First-principles data

SiC(110) (F-43m) grown on c-BN(110) by r2SCAN+rVV10 with HSE06 band edges -> valence band offset of the film with respect to the substrate 1.05 eV, conduction band offset of the film with respect to the substrate -2.52 eV
MnO(100) grown on cubic GaN(100) by r2SCAN+rVV10 with HSE06 band edges -> valence band offset of the film with respect to the substrate -0.266 eV, conduction band offset of the film with respect to the substrate -0.260 eV
P63mc ZnO(10-10) on Pca21 ZrO2(100), fit 2 by r2SCAN+rVV10 -> work of separation 1.47 J/m², shortest interfacial contact distance 1.96 Å, interface dipole potential -0.536 eV
KCl(110) grown on KInTe2(211), fit 2 by r2SCAN+rVV10 with HSE06 band edges -> valence band offset of the film with respect to the substrate -2.54 eV, conduction band offset of the film with respect to the substrate 2.44 eV